Calculations on the band of the scissor of AsH2 bonded to Si (one mode per cell) at the reacting site after the step AsH3(g) → AsH2* + H* (at the two atoms of one dimer (bare Si and bare Si)) on clean Si0.5Ge0.5(001)-2×1 (2.5 nm² cell) with rev-vdW-DF2 (remark: the product may have lower forms) yield a harmonic wavenumber of 937 cm-1.
Calculations on the band of the bend of OH bonded to Si (the higher in wavenumber of 2 such; one mode per cell) at the reacting site before the step O-H* + O-SiH3* → (O)2SiH2* + H2 (earlier: SiH3(NiPr2) binds at O-H and loses NiPr2 as HNiPr2) on amorphous SiO2 with a surface OH density of 4.1 nm⁻² (lateral cell size 1.5 nm²) with rev-vdW-DF2 (remark: such values missed their lab check in r2SCAN+rVV10; one small patch, and a learned potential made the glass) yield a harmonic wavenumber of 1108 cm-1.